DFT results

[r2SCAN] amorphous In-Ga-Zn oxide (In:Ga:Zn = 3:1:2), 10 O atoms (those within 4 Å of the defect) at an O vacancy (charge +2; the missing O was bonded to 2 In and 1 Ga; nearest metals In at 2.3 Å, In at 2.4 Å, Ga at 2.6 Å, Zn at 3.4 Å and Ga at 3.5 Å) (remark: not checked against measurements; a learned potential made the glass; without the cell's charged background, about 0.2 eV higher per unit of positive charge): mean initial-state ΔE_B(O 1s) relative to the same atoms with no defect = 0.17 eV
[PBEsol on r2SCAN geometries] HfN (Fm3̄m), neutral hafnium vacancy (V_Hf), element-rich limits at μ_i = μ_i(pure element) or where a vacancy formation energy reaches zero, other compounds neglected (remark: not checked against measurements): energy of formation at Hf-rich chemical potentials = 1.90 eV, energy of formation at N-rich chemical potentials = 0.00 eV
[ωB97M-V//r2SCAN+rVV10] dicobalt hexacarbonyl tert-butylacetylene adsorbed on α-quartz SiO2(0001) with 9.7 geminal silanols per nm², molecular adsorption, coverage 0.70 nm⁻² (remark: the same calculation in r2SCAN+rVV10 missed its lab check): electronic adsorption energy ΔE_ads, exothermic negative = -0.85 eV
[ωB97M-V//ωB97X-D3(BJ)] gas-phase dissociative ionization e⁻ + CuF(dmap) → Cu(dmap)⁺ + F + 2 e⁻, dmap: 1-dimethylamino-2-propoxo (remark: not checked against measurements): 0 K thermochemical limit for the reaction = 11.53 eV
[r2SCAN ΔSCF on r2SCAN+rVV10 geometries] Si(100)-(2×1) with the dangling bond of every dimer atom saturated by one H, B atom (in BCl2; bonded to 2 Cl, and to Si of the surface) of the adsorbed product of the step Si-H* + BCl3 → Si-BCl2* + HCl, areal coverage of 0.85 per square nanometer (remark: not checked against measurements; the product may have lower forms; less sure, as electrons probably drifted into a level that the hole pulls down): XPS chemical shift of B 1s vs. B bonded to 3 Cl in BCl₃(g) = -4.15 eV, final-state effect on the B 1s core-electron binding energy shift from B bonded to 3 Cl in gaseous BCl₃ = -2.78 eV
[HSE06 on r2SCAN geometries] amorphous InGaZnO₄ quenched at 270 K/ps, Zn atom (neighbours O at 1.91, 1.95 and 1.96 Å; H at 1.71 Å; nearest metal Zn at 2.81 Å; 1.71 Å from the defect) at interstitial H (charge 0; as H on metal; nearest metals Zn at 1.7 Å, Zn at 1.9 Å, In at 2.7 Å, Ga at 2.9 Å and Ga at 3.1 Å) (remark: a learned potential made the glass; the structure isn't a minimum in HSE06; this form is never the stable one in HSE06): s-orbital spin population in the atom's PAW sphere = 0.002 electrons, p-orbital spin population in the atom's PAW sphere = 0.033 electrons, atomic d spin population ρ_d within the PAW radius = 0.044 electrons
[r2SCAN+rVV10] bare TiN(100), reaction SiMe3(NHSiMe3) → C6H18NSi2* + H* (by C-H scission, with the H going to the surface's N; SiMe3(NHSiMe3) = hexamethyldisilazane), 1.16 nm² cell: Bader atomic charge of the Ti atom taking part in the reaction, at the transition state = 1.87 e, Bader atomic charge of the N atom taking part in the reaction, at the transition state = -1.74 e, Bader atomic charge of the C atom taking part in the reaction, at the transition state = -1.19 e, Bader atomic charge of the H atom taking part in the reaction, at the transition state = 0.35 e
[LAK on r2SCAN geometries] amorphous Ga-Zn oxide (Ga:Zn = 1:1), O atom (neighbours Zn at 1.94 Å (which has 3 O), Ga at 1.95 Å (5 O), Zn at 2.01 Å (4 O), Zn at 2.14 Å (3 O); 1.97 Å from the defect) at an O vacancy holding one H (charge 0; as H on metal; the missing O was bonded to 1 Ga and 3 Zn; nearest metals Zn at 1.7 Å, Zn at 2.0 Å, Ga at 2.2 Å, Zn at 2.3 Å and Ga at 3.3 Å) (remark: not checked against measurements; a learned potential made the glass; this form is never the stable one in HSE06): ¹⁷O a_iso = -81.0 MHz, ¹⁷O hyperfine tensor eigenvalue closest to zero = -67.0 MHz, ¹⁷O hyperfine principal value (intermediate in magnitude) = -67.0 MHz, largest-magnitude principal value of the ¹⁷O hyperfine tensor = -108 MHz